Simulation summary

NaCd2InS4(100) in I-42m, no. 121, 6.0 Å film | hybrid DFT (HSE06) | computed E_g (direct): 2.506 eV
BeCN2(100) in I-4m2, no. 119, 14.8 Å film | r2SCAN+rVV10 | computed E_g (direct): 4.500 eV
ordered InP0.2As0.8 in Imm2, no. 44 | evGW0@r2SCAN | computed E_g (direct): 0.548 eV
Na2LiPSe4 in I-4 | DFT (PBEsol) | computed E_g (direct): 1.316 eV
TlSe-type In0.5Ga0.5Te(100) in I4/mcm, no. 140, 4.1 Å film | HISS | computed E_g (direct): 1.038 eV
ordered Ga0.2Al0.8As0.2Sb0.8 in R3m, no. 160 | hybrid DFT (HSE06) | computed E_g (direct): 0.407 eV | hole effective mass (harmonic mean over directions): 0.170 m_0
LiO2Cl in P42/ncm, no. 138 | evGW0@r2SCAN | computed E_g (direct): 6.708 eV
RbK2Cl3(010) in Immm, no. 71, 9.5 Å film | PBE0@PBE | computed E_g (direct): 6.839 eV
Ca2BiF in P4/nmm, (100) surface, 11.6 Å film | HSEsol+SOC | computed E_g (direct): 0.879 eV
α-rubidium telluride(110), 9.4 Å film | hybrid DFT (HSE06) | computed E_g (direct): 2.231 eV
HgZnS2 in Pmc21, (010) surface, 13.8 Å film | hybrid DFT (HSE06) | computed E_g (direct): 1.966 eV
FrK2NbO4 in I-42m, (100) surface, 16.2 Å film | HISS | computed E_g (direct): 5.014 eV
KNaZnO2 in C2/c, no. 15 | DFT (LDA) | computed E_g (direct): 1.731 eV
SbTeBr in P3m1, sheet, 2 layers | HSE12 | computed E_g (direct): 1.364 eV | hole effective mass (harmonic mean over directions): 0.839 m_0
TiGeTe6 in C2/m, no. 12 | HSEsol+SOC | computed E_g (direct): 0.591 eV
ordered PtS1.5Se0.5 in C2/m, no. 12, 2D sheet, 1 layer | HSEsol | computed E_g (direct): 2.410 eV
ZrSnSe4 in P21/m, sheet, 2 layers | HSE06+D3 | computed E_g (direct): 1.668 eV
RuPSe(010) in P21/c, no. 14, 5.9 Å film | DFT (r2SCAN) | computed E_g (direct): 0.422 eV
Ag2CdSiSeTe3 in Cm, no. 8 | HISS+SOC | computed E_g (direct): 1.266 eV | hole effective mass (harmonic mean over directions): 0.248 m_0
ZrSn4S10 in C2/m, no. 12 | r2SCAN+D3(BJ) | computed E_g (direct): 1.442 eV
BaSn2O3(001) in Imma, no. 74, 15.4 Å film | WC | computed E_g (direct): 0.994 eV
CsNa2Bi(110) in Fm-3m, no. 225, 11.5 Å film | hybrid DFT (HSE06) | computed E_g (direct): 0.450 eV
scheelite lutetium niobate(001) in I41/a, no. 88, 10.7 Å film | HISS | computed E_g (direct): 6.134 eV
Bi2Te3 in R3m | evGW0@r2SCAN | computed E_g (direct): 0.722 eV; vs measured: Bi2Te3 (R-3m): smallest direct gap = 0.18 eV